First-principles data

Q: What does HSE06-D3(BJ)//r²SCAN+rVV10 with a CCSD(T) cluster correction give for the etch step (*Ge)SiH2(OH) + HF(g) + H2O(g) → *GeH + H2O(g) + SiH2F(OH)(g) (HF breaking the last Si-Ge back bond, with H2O as the proton's relay) on slab of Ge(111) whose top-layer atoms are each capped with one H (periodic slab with a lateral area of 1.25 nm²) (remark: r2SCAN+rVV10 missed its lab check on barriers)?
A: The activation energy from the adsorbed state is 1.15 eV, the ΔE_TS vs. isolated reactants is 0.35 eV and the backward activation energy E_a,b (adsorbed products as reference) is 1.87 eV.

Task: estimate the RPBE//r²SCAN+rVV10 result for the etch step (*O)2SiF2 + HF(g) → (*O)SiF3 + *OH (HF breaking the Si-O back bond, with a neighbouring group of the surface as the proton's relay; once the site has reacted with 1 HF) on a-SiO2 (1.4 free OH nm⁻²) (at the silicon atom that originally has 1.58 and 1.58 Å Si-F bonds and 1.59 and 1.61 Å Si-O bonds, losing the 1.61 Å bond, 1.45 nm² per cell) (remark: r2SCAN+rVV10 missed its lab check on barriers; a higher saddle may lie on the way; one patch of a glass that a learned potential made; one site of one small amorphous model; other bonds change too; the surface is metastable, as it has a lower form).
Answer: activation energy from the adsorbed state 1.20 eV, ΔE_TS vs. isolated reactants 1.25 eV, reverse barrier height 1.91 eV and overall forward barrier (maximum energy rise between any two states in reaction order) 1.25 eV